DFT results

According to r²SCAN with a full core hole, an O atom (neighbours Ga at 1.89 Å (which has 5 O), In at 2.08 Å (6 O), In at 2.20 Å (6 O)) in a-InGaZnO₄ (low density, 5.53 g/cc) (defect-free, quenched sample 1, 1 eV broadening, energy scale calibrated to ZnO's measured peak) (remark: not checked against measurements; a learned potential made the glass) has a peak cross-section of the O K-edge absorption (1st of 3 peaks) of 0.94 Mb, a peak cross-section of the O K-edge absorption (2nd of 3 peaks) of 0.55 Mb and a peak cross-section of the O K-edge absorption (3rd of 3 peaks) of 0.45 Mb.
At the r²SCAN with half a core hole level, an O atom (neighbours Ga at 1.87 Å (which has 4 O), Ga at 1.88 Å (4 O), Ga at 2.04 Å (5 O)) in amorphous multicomponent oxide with In, Ga and Zn cations in a mole ratio of 1:3:2 (defect-free, quenched sample 2, 1 eV broadening, energy scale calibrated to ZnO's measured peak) (remark: not checked against measurements; a learned potential made the glass) shows a peak cross-section of the O K-edge absorption (1st of 2 peaks) of 1.48 Mb and a peak cross-section of the O K-edge absorption (2nd of 2 peaks) of 0.60 Mb.
At the r²SCAN with half a core hole level, an O atom (of a hydroxyl; neighbours Ga at 1.99 Å (which has 4 O), In at 2.24 Å (6 O), In at 2.25 Å (6 O); H at 0.988 Å; 0.99 Å from the defect) at interstitial H (charge +1; as a hydroxyl; nearest metals In at 2.6 Å, Ga at 2.6 Å, In at 2.7 Å, Ga at 2.7 Å and Ga at 3.0 Å) in amorphous multicomponent oxide with In, Ga and Zn cations in a mole ratio of 2:2:1 (1 eV broadening, energy scale calibrated to ZnO's measured peak) (remark: not checked against measurements; a learned potential made the glass) shows a peak cross-section of the O K-edge absorption (1st of 3 peaks) of 0.97 Mb, a peak cross-section of the O K-edge absorption (2nd of 3 peaks) of 1.31 Mb and a peak cross-section of the O K-edge absorption (3rd of 3 peaks) of 1.35 Mb.
According to LAK with a full core hole on r²SCAN geometries, an O atom (neighbours Ga at 1.84 Å (which has 5 O), In at 2.10 Å (5 O), In at 2.14 Å (6 O)) in amorphous indium gallium oxide with an atomic In:Ga ratio of 1:1 (defect-free, quenched sample 2, 1 eV broadening, energy scale calibrated to ZnO's measured peak) (remark: not checked against measurements; a learned potential made the glass) has a peak cross-section of the O K-edge absorption (1st of 2 peaks) of 1.24 Mb and a peak cross-section of the O K-edge absorption (2nd of 2 peaks) of 0.83 Mb.
At the r²SCAN with a full core hole level, an O atom (neighbours Ga at 1.89 Å (which has 5 O), Zn at 1.97 Å (4 O), Zn at 2.08 Å (5 O), In at 2.18 Å (5 O)) in amorphous multicomponent oxide with In, Ga and Zn cations in a mole ratio of 1:1:2 (defect-free, quenched sample 4, 1 eV broadening, energy scale calibrated to ZnO's measured peak) (remark: not checked against measurements; a learned potential made the glass) shows a peak cross-section of the O K-edge absorption (1st of 4 peaks) of 0.86 Mb, a peak cross-section of the O K-edge absorption (2nd of 4 peaks) of 0.81 Mb, a peak cross-section of the O K-edge absorption (3rd of 4 peaks) of 0.88 Mb and a peak cross-section of the O K-edge absorption (4th of 4 peaks) of 0.75 Mb.
According to LAK with a full core hole on r²SCAN geometries, an O atom (neighbours In at 2.07 Å (which has 4 O), In at 2.11 Å (5 O), In at 2.16 Å (6 O); 2.58 Å from the defect) at an O vacancy (charge 0; the missing O was bonded to 3 In; nearest metals In at 1.7 Å, In at 2.1 Å, In at 2.3 Å, In at 3.3 Å and In at 4.0 Å) in amorphous In₂O₃ (a-In₂O₃) (1 eV broadening, energy scale calibrated to ZnO's measured peak) (remark: not checked against measurements; a learned potential made the glass; the structure isn't a minimum in HSE06; it may ionize in a larger cell) has a peak cross-section of the O K-edge absorption (1st of 2 peaks) of 0.85 Mb and a peak cross-section of the O K-edge absorption (2nd of 2 peaks) of 0.83 Mb.
At the r²SCAN with a full core hole level, an O atom (neighbours In at 2.07 Å (which has 5 O), In at 2.10 Å (6 O), In at 2.13 Å (6 O); 2.88 Å from the defect) at an O vacancy (charge 0; the missing O was bonded to 3 In; nearest metals In at 1.9 Å, In at 2.0 Å, In at 2.3 Å, In at 3.5 Å and In at 3.8 Å) in amorphous In-Ga-Zn oxide (In:Ga:Zn = 10:1:1) (1 eV broadening, energy scale calibrated to ZnO's measured peak) (remark: not checked against measurements; a learned potential made the glass; it may ionize in a larger cell) shows a peak cross-section of the O K-edge absorption (1st of 2 peaks) of 0.75 Mb and a peak cross-section of the O K-edge absorption (2nd of 2 peaks) of 0.93 Mb.
According to r²SCAN with half a core hole, an O atom (neighbours Ga at 2.05 Å (which has 5 O), Zn at 2.05 Å (4 O), In at 2.11 Å (5 O), In at 2.12 Å (5 O)) in amorphous multicomponent oxide with In, Ga and Zn cations in a mole ratio of 3:1:1 (defect-free, quenched sample 3, 1 eV broadening, energy scale calibrated to ZnO's measured peak) (remark: not checked against measurements; a learned potential made the glass) has a peak cross-section of the O K-edge absorption (1st of 3 peaks) of 0.93 Mb, a peak cross-section of the O K-edge absorption (2nd of 3 peaks) of 1.12 Mb and a peak cross-section of the O K-edge absorption (3rd of 3 peaks) of 0.39 Mb.
At the LAK with a full core hole on r²SCAN geometries level, an O atom (neighbours Ga at 1.87 Å (which has 3 O), Ga at 1.87 Å (4 O), Ga at 1.94 Å (5 O); 2.42 Å from the defect) at an O vacancy (charge 0; the missing O was bonded to 3 Ga; nearest metals Ga at 1.3 Å, Ga at 1.7 Å, Ga at 3.0 Å, Ga at 3.2 Å and Ga at 3.3 Å) in amorphous Ga₂O₃ (a-Ga₂O₃) (1 eV broadening, energy scale calibrated to ZnO's measured peak) (remark: not checked against measurements; a learned potential made the glass; includes a lasting rearrangement of the glass) shows a peak cross-section of the O K-edge absorption (1st of 4 peaks) of 1.04 Mb, a peak cross-section of the O K-edge absorption (2nd of 4 peaks) of 0.80 Mb, a peak cross-section of the O K-edge absorption (3rd of 4 peaks) of 0.76 Mb and a peak cross-section of the O K-edge absorption (4th of 4 peaks) of 0.48 Mb.
According to LAK with a full core hole on r²SCAN geometries, an O atom (neighbours Zn at 1.93 Å (which has 5 O), In at 2.10 Å (6 O), In at 2.16 Å (5 O), In at 2.21 Å (5 O)) in amorphous In-Ga-Zn oxide (In:Ga:Zn = 3:1:2) (defect-free, quenched sample 3, 1 eV broadening, energy scale calibrated to ZnO's measured peak) (remark: not checked against measurements; a learned potential made the glass) has a peak cross-section of the O K-edge absorption (1st of 4 peaks) of 0.89 Mb, a peak cross-section of the O K-edge absorption (2nd of 4 peaks) of 0.82 Mb, a peak cross-section of the O K-edge absorption (3rd of 4 peaks) of 0.59 Mb and a peak cross-section of the O K-edge absorption (4th of 4 peaks) of 0.47 Mb.
At the r²SCAN with half a core hole level, an O atom (neighbours Ga at 1.89 Å (which has 4 O), Ga at 1.92 Å (5 O), In at 2.29 Å (5 O), In at 2.30 Å (6 O)) in amorphous multicomponent oxide with In, Ga and Zn cations in a mole ratio of 4:2:3 (defect-free, quenched sample 1, 1 eV broadening, energy scale calibrated to ZnO's measured peak) (remark: not checked against measurements; a learned potential made the glass) shows a peak cross-section of the O K-edge absorption (1st of 3 peaks) of 1.16 Mb, a peak cross-section of the O K-edge absorption (2nd of 3 peaks) of 1.09 Mb and a peak cross-section of the O K-edge absorption (3rd of 3 peaks) of 0.89 Mb.
At the r²SCAN with half a core hole level, the mean spectrum of 8 random O atoms in amorphous multicomponent oxide with In, Ga and Zn cations in a mole ratio of 5:1:3 (defect-free, quenched sample 1, 1 eV broadening, energy scale calibrated to ZnO's measured peak) (remark: not checked against measurements; a learned potential made the glass) shows a peak cross-section of the O K-edge absorption (1st of 2 peaks) of 0.99 Mb and a peak cross-section of the O K-edge absorption (2nd of 2 peaks) of 0.91 Mb.
According to r²SCAN with a full core hole, an O atom (neighbours Ga at 1.78 Å (which has 4 O), In at 2.06 Å (6 O), In at 2.08 Å (5 O)) in amorphous indium gallium oxide with an atomic In:Ga ratio of 3:1 (defect-free, quenched sample 4, 1 eV broadening, energy scale calibrated to ZnO's measured peak) (remark: not checked against measurements; a learned potential made the glass) has a peak cross-section of the O K-edge absorption (1st of 3 peaks) of 1.02 Mb, a peak cross-section of the O K-edge absorption (2nd of 3 peaks) of 0.67 Mb and a peak cross-section of the O K-edge absorption (3rd of 3 peaks) of 0.47 Mb.
At the r²SCAN with a full core hole level, an O atom (neighbours Ga at 1.87 Å (which has 4 O), Zn at 2.01 Å (4 O), In at 2.09 Å (5 O); 2.37 Å from the defect) at an O vacancy (charge +2; the missing O was bonded to 2 In and 1 Zn; nearest metals Zn at 2.1 Å, In at 2.4 Å, In at 2.4 Å, Zn at 3.0 Å and In at 3.3 Å) in amorphous In-Ga-Zn oxide (In:Ga:Zn = 5:1:6) (1 eV broadening, energy scale calibrated to ZnO's measured peak) (remark: not checked against measurements; a learned potential made the glass; includes a lasting rearrangement of the glass) shows a peak cross-section of the O K-edge absorption (1st of 3 peaks) of 0.77 Mb, a peak cross-section of the O K-edge absorption (2nd of 3 peaks) of 1.11 Mb and a peak cross-section of the O K-edge absorption (3rd of 3 peaks) of 0.44 Mb.
According to r²SCAN with half a core hole, an O atom (neighbours Zn at 1.97 Å (which has 4 O), In at 2.06 Å (5 O), In at 2.12 Å (5 O)) in amorphous multicomponent oxide with In, Ga and Zn cations in a mole ratio of 2:1:1 (defect-free, quenched sample 1, 1 eV broadening, energy scale calibrated to ZnO's measured peak) (remark: not checked against measurements; a learned potential made the glass) has a peak cross-section of the O K-edge absorption (1st of 4 peaks) of 0.93 Mb, a peak cross-section of the O K-edge absorption (2nd of 4 peaks) of 0.84 Mb, a peak cross-section of the O K-edge absorption (3rd of 4 peaks) of 0.90 Mb and a peak cross-section of the O K-edge absorption (4th of 4 peaks) of 0.42 Mb.
According to LAK with a full core hole on r²SCAN geometries, an O atom (neighbours In at 2.08 Å (which has 5 O), Ga at 2.11 Å (5 O), In at 2.18 Å (5 O), In at 2.25 Å (6 O)) in amorphous In-Ga-Zn oxide (In:Ga:Zn = 2:1:2) (defect-free, quenched sample 3, 1 eV broadening, energy scale calibrated to ZnO's measured peak) (remark: not checked against measurements; a learned potential made the glass) has a peak cross-section of the O K-edge absorption (1st of 2 peaks) of 0.85 Mb and a peak cross-section of the O K-edge absorption (2nd of 2 peaks) of 0.89 Mb.
According to r²SCAN with half a core hole, an O atom (neighbours Ga at 1.90 Å (which has 3 O), Ga at 1.90 Å (4 O), Zn at 2.01 Å (4 O); 2.37 Å from the defect) at an O vacancy (charge 0; the missing O was bonded to 1 Ga and 3 Zn; nearest metals Zn at 2.1 Å, Zn at 2.1 Å, Zn at 2.5 Å, Ga at 2.6 Å and Ga at 3.1 Å) in amorphous In-Ga-Zn oxide (In:Ga:Zn = 1:3:6) (1 eV broadening, energy scale calibrated to ZnO's measured peak) (remark: not checked against measurements; a learned potential made the glass) has a peak cross-section of the O K-edge absorption (1st of 2 peaks) of 1.16 Mb and a peak cross-section of the O K-edge absorption (2nd of 2 peaks) of 0.57 Mb.
According to r²SCAN with half a core hole, an O atom (neighbours Zn at 1.96 Å (which has 4 O), In at 2.02 Å (5 O), In at 2.12 Å (6 O)) in amorphous multicomponent oxide with In, Ga and Zn cations in a mole ratio of 4:1:1 (defect-free, quenched sample 2, 1 eV broadening, energy scale calibrated to ZnO's measured peak) (remark: not checked against measurements; a learned potential made the glass) has a peak cross-section of the O K-edge absorption (1st of 3 peaks) of 1.18 Mb, a peak cross-section of the O K-edge absorption (2nd of 3 peaks) of 0.61 Mb and a peak cross-section of the O K-edge absorption (3rd of 3 peaks) of 0.74 Mb.
According to r²SCAN with a full core hole, an O atom (neighbours Zn at 1.92 Å (which has 4 O), Zn at 1.93 Å (4 O), Zn at 1.96 Å (4 O), Zn at 2.02 Å (5 O)) in amorphous indium zinc oxide with an atomic In:Zn ratio of 1:3 (defect-free, quenched sample 1, 1 eV broadening, energy scale calibrated to ZnO's measured peak) (remark: not checked against measurements; a learned potential made the glass) has a peak cross-section of the O K-edge absorption (1st of 3 peaks) of 0.94 Mb, a peak cross-section of the O K-edge absorption (2nd of 3 peaks) of 0.94 Mb and a peak cross-section of the O K-edge absorption (3rd of 3 peaks) of 0.76 Mb.
According to r²SCAN with a full core hole, an O atom (neighbours Zn at 1.94 Å (which has 4 O), In at 2.13 Å (6 O), In at 2.14 Å (6 O), Zn at 2.18 Å (5 O)) in amorphous indium zinc oxide with an atomic In:Zn ratio of 1:1 (defect-free, quenched sample 2, 1 eV broadening, energy scale calibrated to ZnO's measured peak) (remark: not checked against measurements; a learned potential made the glass) has a peak cross-section of the O K-edge absorption (1st of 2 peaks) of 0.76 Mb and a peak cross-section of the O K-edge absorption (2nd of 2 peaks) of 0.97 Mb.
At the r²SCAN with a full core hole level, an O atom (neighbours Ga at 1.82 Å (which has 4 O), Zn at 1.94 Å (4 O), Zn at 2.08 Å (5 O)) in amorphous multicomponent oxide with In, Ga and Zn cations in a mole ratio of 1:1:4 (defect-free, quenched sample 1, 1 eV broadening, energy scale calibrated to ZnO's measured peak) (remark: not checked against measurements; a learned potential made the glass) shows a peak cross-section of the O K-edge absorption (1st of 2 peaks) of 1.30 Mb and a peak cross-section of the O K-edge absorption (2nd of 2 peaks) of 0.46 Mb.